Computed values

Within DFT (r2SCAN), Hf5N2(10-14) surface [R-3m] is found to have a work function Φ of 3.72 eV. Within DFT (r2SCAN), PdGa2(1 1 1) surface [Fm-3m] is found to have a work function Φ of 4.30 eV. Ru3Os(20-21) surface [P6_3/mmc] was studied in DFT (r2SCAN), where its work function Φ equals 5.03 eV. Within DFT (r2SCAN), Nd2RhAg(0 0 1) surface [P2_1/m] is found to have a work function Φ of 2.46 eV. W3Al8(1 1 3) surface [C2/m] was studied in DFT (r2SCAN), where its work function Φ equals 4.47 eV. Cu2HgO4(2 1 1) surface [I4_1/a] was studied in DFT (r2SCAN), where its work function Φ equals 6.18 eV. Within DFT (r2SCAN), Tc5Si(1 0 1) surface [C2/m] is found to have a work function Φ of 4.77 eV. Within DFT (r2SCAN), Th2Ge(3 1 0) surface [I4/mcm] is found to have a work function Φ of 3.34 eV. Within DFT (r2SCAN), Y2SiS(0 0 1) surface [I4_1/amd] is found to have a work function Φ of 3.80 eV. Within DFT (r2SCAN), GdAl2(3 1 1) surface [Fd-3m] is found to have a work function Φ of 3.62 eV. Within DFT (r2SCAN), Nb2Co(3 3 2) surface [I4/mcm] (NM calculation) is found to have a work function Φ of 4.19 eV. Sc6InS3(1 0 -3) surface [P2_1/m] was studied in DFT (r2SCAN), where its work function Φ equals 3.44 eV. Fe2Pt3Al(1 0 3) surface [P4/mmm] was studied in DFT (r2SCAN), where its work function Φ equals 4.87 eV. Zr2Pd3P3(1 0 0) surface [Pnma] was studied in DFT (r2SCAN), where its work function Φ equals 4.32 eV. The (111) surface of Ba6AgO2 [C2/m] was studied in DFT (r2SCAN), where its work function Φ equals 2.41 eV. Zr3SnC(1 1 0) surface [Pm-3m] was studied in DFT (r2SCAN), where its work function Φ equals 2.90 eV.